hexagonal InAuPd6 in P-6m2; DFT (r2SCAN); mean atoms-in-molecules (AIM) charge on Pd -0.11 e; mean atoms-in-molecules (AIM) charge on Au -0.17 e; mean atoms-in-molecules (AIM) charge on In 0.86 e